Simulation summary

[r2SCAN on r2SCAN+rVV10 geometries] T-phase (P42/nmc) ZrO₂ (110) film with 6 layers of metal ions and vacuum on both sides, 3.6 × 3.6 × 5.2 Å cell setting, -1.5% equibiaxial strain, adsorbate-free (remark: not checked against measurements; it may have no barrier to the lower form; only metastable): surface formation energy (mean of both faces, relative to the equally strained crystal) = 1.77 J/m2, formation energy from unstrained monoclinic (P21/c) bulk = 581.1 meV per cation, magnitude of the vacuum-level step across the film = 0.01 eV